Calculated properties

β-Ga2O3 (010) surface without adsorbates, surface Ga atom (bonded to 3 O, and to Cl of the adsorbate; 0.3 Å below the adsorbate-free surface's top heavy atom) beside reacted MoO2Cl2 (split into ClMoO2 (on Ga and O) and Cl (on Ga)), surface concentration Γ = 0.73 nm⁻² by HSE06 ΔSCF on r2SCAN+rVV10 geometries (remark: its lab check passed, but had no case like this; the surface is metastable, as it has a lower form; its calibration, in a metal, may not carry over; other products may be lower) → EB(Ga 2p3/2) (adsorbate-free surface E_vac = 0, calibrated to one experimental line) 1123.36 eV
bare monoclinic HfO2(001), Ga atom (bonded to 3 C, and to O of the surface) of intact adsorbed GaEt3, coverage 0.95 per nm² by HSE06 ΔSCF on r2SCAN+rVV10 geometries (remark: its lab check passed, but had no case like this; the surface is metastable, as it has a lower form; its calibration, in a metal, may not carry over) → EB(Ga 2p3/2) (adsorbate-free surface E_vac = 0, calibrated to one experimental line) 1121.90 eV